DFT results

DFT (r2SCAN) run on TiMo2CoP4 (space group P-3m1) finished: nearest neighbours (Co–P) = 2.25 Å, nearest neighbours (Mo–P) = 2.45 Å, nearest neighbours (Ti–P) = 2.50 Å
DFT (r2SCAN) run on Ti6WAl5 (space group Cmmm) finished: nearest neighbours (Ti–Al) = 2.72 Å, nearest neighbours (Ti–W) = 2.73 Å
DFT (r2SCAN) run on Fe2Pd4Pt (space group Immm) finished: nearest neighbours (Fe–Pd) = 2.63 Å, nearest neighbours (Fe–Pt) = 2.65 Å, nearest neighbours (Pd–Pt) = 2.67 Å
r²SCAN+rVV10 run on rhombohedral Y8AsTe4Se3 (space group R-3m, rhombohedral) finished: nearest neighbours (Y–As) = 2.81 Å, nearest neighbours (Y–Se) = 2.84 Å, nearest neighbours (Y–Te) = 3.11 Å
r²SCAN+rVV10 run on monoclinic Co3PtSe8 (space group C2/m, monoclinic) finished: nearest neighbours (Co–Se) = 2.36 Å, nearest neighbours (Pt–Se) = 2.48 Å
r²SCAN+rVV10 run on monoclinic CsAuI2Cl2 (space group P21/c, monoclinic) finished: nearest neighbours (Au–Cl) = 2.31 Å, nearest neighbours (Au–I) = 2.64 Å, nearest neighbours (Cs–Cl) = 3.54 Å
r²SCAN+U run on cubic Na3Mn4F12 (space group Im-3, cubic) finished: nearest neighbours (Mn–F) = 2.06 Å, nearest neighbours (Na–F) = 2.28 Å
DFT (r2SCAN) run on tetragonal UGeS (space group P4/nmm, tetragonal) finished: nearest neighbours (Ge–Ge) = 2.72 Å, nearest neighbours (U–S) = 2.81 Å
DFT (r2SCAN) run on tetragonal Hf3TaRu2 (space group P4/mmm, tetragonal) finished: nearest neighbours (Hf–Ru) = 2.79 Å, nearest neighbours (Hf–Ta) = 2.98 Å
r²SCAN+U run on monoclinic Li2Cr(PO4)2 (space group Cc, monoclinic) finished: nearest neighbours (P–O) = 1.51 Å, nearest neighbours (Cr–O) = 1.84 Å, nearest neighbours (Li–O) = 1.86 Å
r²SCAN+U run on monoclinic Ac2NpO5 (space group C2/c, monoclinic) finished: nearest neighbours (Np–O) = 2.19 Å, nearest neighbours (Ac–O) = 2.43 Å
DFT (r2SCAN) run on orthorhombic La2Pt3Cu (space group Fmmm, orthorhombic) finished: nearest neighbours (Pt–Cu) = 2.48 Å, nearest neighbours (La–Pt) = 3.16 Å
DFT (r2SCAN) run on monoclinic NaCrPuO6 (space group P21/c, monoclinic) finished: nearest neighbours (Cr–O) = 1.64 Å, nearest neighbours (Pu–O) = 1.79 Å, nearest neighbours (Na–O) = 2.40 Å
r²SCAN+U run on Tl3CaNi2F9 (space group P-3m1) finished: nearest neighbours (Ni–F) = 2.00 Å, nearest neighbours (Ca–F) = 2.24 Å, nearest neighbours (Tl–F) = 2.90 Å
DFT (r2SCAN) run on Hf2MnFe (space group P4/mmm) finished: nearest neighbours (Hf–Fe) = 2.80 Å, nearest neighbours (Hf–Mn) = 2.80 Å
r²SCAN+rVV10 run on triclinic C14H28N2O12Zn (space group P-1, triclinic) finished: nearest neighbours (H–O) = 0.98 Å, nearest neighbours (H–C) = 1.08 Å, nearest neighbours (C–O) = 1.26 Å, nearest neighbours (N–C) = 1.34 Å, nearest neighbours (C–C) = 1.38 Å, nearest neighbours (Zn–O) = 2.07 Å
DFT (r2SCAN) run on monoclinic NaCo5S8 (space group C2/m, monoclinic) finished: nearest neighbours (Co–S) = 2.17 Å, nearest neighbours (Na–S) = 3.01 Å
DFT (r2SCAN) run on orthorhombic SrRh2Ga3 (space group Cmcm, orthorhombic) finished: nearest neighbours (Rh–Ga) = 2.47 Å, nearest neighbours (Sr–Ga) = 3.15 Å
DFT (r2SCAN) run on orthorhombic RbClO2 (space group Cmcm, orthorhombic) finished: nearest neighbours (Cl–O) = 1.57 Å, nearest neighbours (Rb–O) = 2.95 Å
DFT (r2SCAN) run on NaCeAu2P2 (space group P-3m1) finished: nearest neighbours (Au–P) = 2.48 Å, nearest neighbours (Ce–P) = 3.08 Å, nearest neighbours (Na–Au) = 3.13 Å
DFT (r2SCAN) run on monoclinic BaSr5Pt3 (space group P2/m, monoclinic) finished: nearest neighbours (Sr–Pt) = 3.02 Å, nearest neighbours (Ba–Pt) = 3.09 Å
DFT (r2SCAN) run on HfNi5 (space group Cmmm) finished: nearest neighbours (Ni–Ni) = 2.43 Å, nearest neighbours (Hf–Ni) = 2.58 Å
DFT (r2SCAN) run on orthorhombic Nd2ThS5 (space group Pnma, orthorhombic) finished: nearest neighbours (Th–S) = 2.73 Å, nearest neighbours (Nd–S) = 2.88 Å
DFT (r2SCAN) run on VPt12Sn3 (space group P4/mmm) finished: nearest neighbours (Pt–Pt) = 2.74 Å, nearest neighbours (V–Pt) = 2.74 Å, nearest neighbours (Pt–Sn) = 2.82 Å
DFT (r2SCAN) run on tetragonal Sc10Ge4N3 (space group I4/mmm, tetragonal) finished: nearest neighbours (Sc–N) = 2.16 Å, nearest neighbours (Sc–Ge) = 2.79 Å
r²SCAN+rVV10 run on tetragonal Fr2US4 (space group I4/mmm, tetragonal) finished: nearest neighbours (U–S) = 2.45 Å, nearest neighbours (Fr–S) = 3.65 Å
r²SCAN+rVV10 run on tetragonal Rb2SnI2Br2 (space group I4/mmm, tetragonal) finished: nearest neighbours (Sn–Br) = 2.86 Å, nearest neighbours (Sn–I) = 3.14 Å, nearest neighbours (Rb–I) = 3.61 Å
r²SCAN+rVV10 run on orthorhombic C15H11NS (space group Cmc21, orthorhombic) finished: nearest neighbours (C–H) = 1.08 Å, nearest neighbours (C–C) = 1.21 Å, nearest neighbours (C–N) = 1.35 Å, nearest neighbours (C–S) = 1.76 Å
r²SCAN+U run on cubic Ra2MnUO6 (space group Fm-3m, cubic) finished: nearest neighbours (U–O) = 2.09 Å, nearest neighbours (Mn–O) = 2.20 Å, nearest neighbours (Ra–O) = 3.04 Å
DFT (r2SCAN) run on MgMnPdAu (space group F-43m) finished: nearest neighbours (Mg–Au) = 2.76 Å, nearest neighbours (Mg–Pd) = 2.76 Å, nearest neighbours (Mn–Pd) = 2.76 Å
DFT (r2SCAN) run on tetragonal Sc3TiGa12 (space group P4/mmm, tetragonal) finished: nearest neighbours (Ga–Ga) = 2.80 Å, nearest neighbours (Ti–Ga) = 2.80 Å, nearest neighbours (Sc–Ga) = 2.86 Å
DFT (r2SCAN) run on monoclinic Fe13Ga9 (space group C2/m, monoclinic) finished: nearest neighbours (Fe–Ga) = 2.43 Å, nearest neighbours (Fe–Fe) = 2.50 Å